Simulation summary

## CaCN2 (space group R-3m, no. 166), under biaxial strain of +0.8% in the (0001) plane
DFT-PBEsol results
bulk modulus K: 72 GPa

## zinc-blende BeS (space group F-43m, no. 216)
PET-OMAD-S (machine-learned potential) results
isotropic average of the lattice thermal conductivity tensor at 300 K: 205.3 W/m·K
mean phonon thermal conductivity κph at 300 K, excluding phonon-isotope scattering: 227.8 W/m·K

## MgHgS2 (space group P-4m2, no. 115)
DFT-r2SCAN results
formation energy from the elements: -0.9 eV atom⁻¹

## CdBeSSe (space group P3m1)
DFT-PBEsol results
remark: without LO-TO splitting
maximum zone-center phonon frequency (no LO-TO splitting): 573 1/cm

## RbBiS2 (space group R-3m)
PET-MAD-S 1.6 (machine-learned potential) results
volume: 29 A^3/atom

## fluorite-type PtSn2
PET-OMAD-S (machine-learned potential) results
GH: 14.30 GPa
aggregate Young's modulus Y (VRH): 40.81 GPa
second-order elastic constant C11: 122.8 GPa
second-order elastic constant C12: 77.65 GPa
second-order elastic constant C44: 10.46 GPa
Poisson's ratio from the Hill-averaged bulk and shear moduli: 0.427

## wurtzite ZnO (space group P63mc), at 2 GPa
GLLB-SC results
theoretical smallest direct gap: 2.353 eV
measured: ZnO (P63mc) at ambient pressure: band gap 3.37 eV (300 K)

## AlBN2 (space group R3m, no. 160), +3% equibiaxial strain in (0001), other strain components zero
DFT-PBEsol results
remark: doubtful
reciprocal of the direction-averaged inverse hole effective mass: 0.723 mₑ

## GaBAs2 (space group R3m, no. 160), under biaxial strain of +2.4% in the (0001) plane
DFT-r2SCAN results
unit-cell parameter a: 3.785 Å
unit-cell parameter c: 18.25 Å
density ρ: 5.067 g/cm3
average nearest-neighbor distance: 2.198 Å
shortest center-to-vertex distance in the As coordination polyhedron: 2.068 Å
distance from As to its farthest first-shell neighbor: 2.440 Å

## Hf2Cd (space group I4/mmm, no. 139)
PET-OMAD-S (machine-learned potential) results
volume: 21 A^3/atom

## zinc-blende AlP (space group F-43m)
DFT (LDA) results
volume: 20 A^3/atom

## PdIn (space group Pm-3m)
DFT-PBEsol results
second-order elastic constant C13: 126.9 GPa
second-order elastic constant C33: 157.5 GPa
second-order elastic constant C44: 56.60 GPa
unscreened plasma energy in the basal plane: 7.778 eV
ħω_p,c: 7.771 eV
ab-plane ρ × λ: 8.872 10⁻¹⁶ Ω m²

## fcc Cu, +3% [111] uniaxial strain
PBE+D3 results
ab-plane ρ × λ: 6.607 10⁻¹⁶ Ω m²
bulk resistivity × MFP, c direction: 6.675 10⁻¹⁶ Ω m²
E_strain: 6.068 meV per atom
applied uniaxial stress (σ > 0 for tension): 5.922 GPa

## Ta (space group Im-3m, no. 229), at a pressure of 12 GPa
WC results
DOS near EF (about ±0.2 eV): 1.240 states/eV per atom
mean carrier speed at the Fermi energy: 6.508 10⁵ m/s

## CsZnPS4 (space group I-4, no. 82)
DFT-PBE results
remark: doubtful: it includes the strain energy of another functional's geometry
formation energy from the elements: -0.6 eV atom⁻¹

## CsCl-type MgRh (space group Pm-3m)
DFT (LDA) results
Poisson's ratio from the Hill-averaged bulk and shear moduli: 0.294
speed of sound (longitudinal, polycrystalline): 5.577 km/s
transverse wave speed cT in a polycrystalline solid: 3.012 km/s
Debye temperature (elastic): 413.2 K

## Cr3Si-type V3Pt
DFT-PBEsol results
formation energy from the elements: -0.5 eV atom⁻¹

## Nb2Mo (space group P-3m1)
DFT-PBE results
volume: 17 A^3/atom

## KAuF6 (space group R-3m, no. 166)
GW (G0W0 from PBE) results
theoretical band gap Eg: 5.8 eV

## layered LiCoO2 (space group R-3m, no. 166), +1.5% equibiaxial strain in (0001), other strain components zero
DFT-PBEsol results
lowest optical-branch frequency at the BZ center (negative for an imaginary mode): 222.2 1/cm

## TaTiWC3 (space group I4mm, no. 107)
DFT-PBEsol results
formation energy from the elements: -0.5 eV atom⁻¹

## ZrRuN (space group P4/nmm)
DFT-PBEsol results
net magnetization: 0.1 Bohr magnetons per atom

## elpasolite Cs2NaYF6 (space group Fm-3m, no. 225)
TASK results
CBM effective mass: 3.69 mₑ

## Al3P2Sb (space group P3m1)
DFT-PBEsol results
remark: without LO-TO splitting
maximum zone-center phonon frequency (no LO-TO splitting): 429 1/cm